Computed values

RPBE predicts that rhombohedral BTO [R3m] (+1.6% biaxial strain in the (10-10) plane) has an energy relative to the unstrained cell of 1.253 meV/atom and a mean in-plane stress, positive in tension of 1.029 GPa.